Computed values

At the HSE06 on r²SCAN geometries level, an O atom (bonded to 2 In and 1 Zn; 3.53 Å from the defect) at interstitial H (charge +1; as a hydroxyl; nearest metals In at 2.6 Å, Zn at 2.7 Å, In at 2.7 Å, In at 2.7 Å and In at 2.8 Å) in amorphous In-Ga-Zn oxide (In:Ga:Zn = 2:1:2) (remark: such values missed their lab check; a learned potential made the glass) shows an electric quadrupole coupling constant C_Q of the O-17 nucleus of 5.16 MHz.

According to ωB97M-V/C-PCM//B3LYP-D4, the aqueous cleavage of the Si-N bond of Si(NHSiH3)F2-NHSiH3 (a cluster model of silicon nitride) by H3PO4 (3 further explicit waters, etchant at 1 mol/L, associative path) (remark: this method missed its lab check; the change with temperature is unreliable; ωB97M-V's Si-N barriers are far below those from measured etch rates) has a log10 of the reaction rate per bond in 1/s from the Eyring equation at 80 °C with 1 M etchant of 4.4 and a log10 of the reaction rate per bond in 1/s from the Eyring equation at 160 °C with 1 M etchant of 3.9.

At the r²SCAN-D4//ωB97X-D3(BJ) level, the gas-phase electron–Si(O)H2 collision process yielding the SiH2⁺ fragment ion, a neutral O atom and 2 free electrons (remark: not checked against measurements) shows a thermochemical onset at 0 K of 15.31 eV.

At the DD-PBE0 on HSE06 geometries level, Se on O's site in InGaZnO4 (P2/m) (Ga and Zn ordered in rows, charge +3, spin 1/2, on the O site with 1 Ga and 3 In at a mean 2.15 Å, about C1 symmetry, nucleus: In with 5 O at 2.08 to 2.25 Å and 1 Se at 2.89 Å, 2.89 Å from the atom with the most spin) (remark: this charge is never the stable one; the isotropic part lacks core polarization) shows an indium-115 isotropic HFC constant of 24.4 MHz and an axial component of the ¹¹⁵In hyperfine tensor, (A∥ − a_iso)/2 of 2.79 MHz.

At the scalar-relativistic Hartree-Fock level, an isolated pair of neutral N and Ge atoms (lowest electronic state found, relative to the separate atoms) (remark: not checked against measurements) shows an E_int at R = 0.125 Å of 10636.6 eV, an E_int at R = 0.15 Å of 7656.8 eV, an E_int at R = 0.2 Å of 4349.7 eV, an E_int at R = 0.25 Å of 2734.0 eV, an E_int at R = 0.3 Å of 1856.3 eV and an E_int at R = 0.35 Å of 1289.1 eV.

At the optB88-vdW//rev-vdW-DF2 level, CH2C(O)CHC(CH2)O on N/Rh(111) at an N precoverage of 4.0 atoms/nm² (1.01 nm² surface supercell) (remark: the same calculation in rev-vdW-DF2 missed its lab check on clean surfaces) shows a formation energy (gas-phase references: CH4, H2O, H2) of 4.64 eV and a change in E_ads with respect to the pristine surface (positive = less strongly bound) of 0.25 eV.

At the transition-state theory on r²SCAN+rVV10 level, the ligand transfer F* + Al(CH3)3 → CH3* + AlF(CH3)2, which hands CH3 to a top Hf atom (originally bonded to 6 F) on HfF4 surface with (100) orientation (surface unit cell of 1.52 nm²) (remark: this method missed its lab check on barriers; a higher saddle may lie on the way; the products lie above the transition state) shows a lg(k/s⁻¹) at 150 °C, reactant already adsorbed of 10.8, a lg(k/s⁻¹) at 250 °C, reactant already adsorbed of 11.2 and a lg(k/s⁻¹) at 350 °C, reactant already adsorbed of 11.4.

According to r²SCAN+rVV10, the reaction O(g) → O(surface) on Si0.5Ge0.5(100)-(2×1), with one H on each dimer atom, after adsorbing 0.8 O per nm² (1.23 nm² cell) (remark: this method missed its lab check on metals; a rebuilt layer, which a real surface needn't reach; one random arrangement of the alloy) has a mean differential reaction energy over the range from zero to this coverage of -6.46 eV.

According to r²SCAN+rVV10//rev-vdW-DF2, N₂H₄* → 2 NH₂* on Cl-precovered Mo(110) (8.9 Cl/nm²) (1.12 nm² cell) (remark: the same calculation in rev-vdW-DF2 missed its lab check on clean surfaces' barriers; the layer rearranges into a higher form than its reference, and a lower one may exist; any barrier to entering the layer is left out) has a transition-state energy relative to the gas-phase reactant of 0.26 eV.

According to PBE0-D3(BJ)//ωB97X-D3(BJ), the gas-phase dissociative electron attachment e⁻ + SbCl2(NHMe) → SbCl(NHMe) + Cl⁻ (remark: not checked against measurements) has a thermochemical onset at 0 K of -0.03 eV.

At the transition-state theory on PBE0-D3(BJ) level, the gas-phase reaction Nb(OEt)5 + H2 → NbH(OEt)4 + EtOH (remark: not checked against measurements; the saddle lies below the separated products) shows a log10 k_eff (s⁻¹) per molecule at 100 Pa co-reactant pressure and 200 °C of -7.7, a log10 k_eff (s⁻¹) per molecule at 100 Pa co-reactant pressure and 300 °C of -5.8 and a log10 k_eff (s⁻¹) per molecule at 100 Pa co-reactant pressure and 400 °C of -4.4.

According to r²SCAN+rVV10, one Kr atom in methylated silica glass (SiCOH) with three Si atoms for every two methyl groups (simulation cell Si27C18O45H54) (saddle point at a single cell's diffusion bottleneck, whose center is 1.54 Å from the closest atom of the guest-free glass, closest contact d(Kr–H) = 2.74 Å) (remark: the glass is a bond-switching model) has a Bader effective charge of krypton of 0.01 e, a max. glass-atom displacement of 1.67 Å and a strain energy of the glass network of 0.68 eV.

At the ωB97M-V without VV10//ωB97X-D3(BJ) level, gaseous InMe3 (name: trimethylindium (TMIn)) (remark: not checked against measurements) shows an isotropic static electronic polarizability of 11.6 Å^3.

At the rev-vdW-DF2 level, the reaction Ru(EtCp)(dmpd)* + O* → Ru(cyclo[C(CH2CH2)CHCHCHCH])(dmpd)* + OH* on Ru(10-11) (dmpd: 2,4-dimethylpentadienyl) (remark: this method puts whole depositions too far uphill) shows a ΔE_rxn (species adsorbed separately) of -2.93 eV.

At the ωB97M-V//ωB97X-D3(BJ) level, the gas-phase MoO2Cl2···Al(CH3)3 adduct formed prior to ligand exchange to MoO2(CH3)Cl and Al(CH3)2Cl (total electron spin 0) (remark: not checked against measurements) shows an enthalpy at 298 K with respect to the infinitely separated reactants of -38.0 kJ mol⁻¹.

At the hybrid DFT (HSE06) level, m-HfO2 (103) twin boundary (remark: not checked against measurements; a lower structure may exist; may depend on the cell's size) shows a separation work of 2.02 J/m2.